Simulation summary

Formula  Symmetry  Case  Method  Remark  Result
film of NaBr(100) [Fm-3m] on CsCl(110) [Pm-3m], coincidence cell 2  -  -  r2SCAN+rVV10  -  work of separation 0.211 J/m²; shortest distance across 2.84 Å; interface dipole 0.762 eV
film of YN(100) [Fm-3m] on LiCl(100) [Fm-3m]  -  -  r2SCAN+rVV10  -  work of separation 1.13 J/m²; shortest distance across 2.22 Å; interface dipole -1.27 eV
LiTa₃O₈(110) [C2/c] deposited on RbDyO₂(10-14) [R-3m]  -  -  r2SCAN+rVV10 with HSE06 band edges  4f levels left out  valence offset (film less substrate) -2.72 eV; conduction offset (film less substrate) -2.85 eV
HfO(OH)2  P21/c  -  HSE06  -  theoretical band gap 6.63 eV
Im-3m Fe(110) on P3121 GeO2(10-11)  -  -  r2SCAN+rVV10  -  shortest distance across 2.00 Å
Mg(0001)/PtTe₂ monolayer contact  -  -  r2SCAN+rVV10  -  unrelaxed work of separation 0.671 J/m²; spacing 2.61 Å; work function of the contact 3.81 eV; change of vacuum level on adding the sheet 0.797 eV
Pnma Sb2Se3(101) on Cc Cu2SiSe3(010)  -  -  r2SCAN+rVV10 with HSE06 band edges  -  valence offset (film less substrate) -0.670 eV; conduction offset (film less substrate) -0.743 eV
CuBeAlSi2S7  P61  (10-10) surface  r²SCAN  -  surface energy 0.39 J/m²
NaPaN₂  No. 166  -  r²SCAN  -  theoretical band gap 2.25 eV
film of NaCl(100) [Fm-3m] on PdS(001) [P4₂/m]  -  -  r2SCAN+rVV10  -  work of separation 0.397 J/m²; shortest distance across 2.49 Å; interface dipole -1.69 eV
YF₃(010) [Pnma] deposited on BaSe(100) [Fm-3m]  -  -  r2SCAN+rVV10 with HSE06 band edges  -  valence offset (film less substrate) -5.47 eV; conduction offset (film less substrate) 2.18 eV
P42/mnm MoO2(101) on P-3m1 MgI2(0001)  -  -  r2SCAN+rVV10  this method failed a lab check: work of separation  work of separation 0.357 J/m²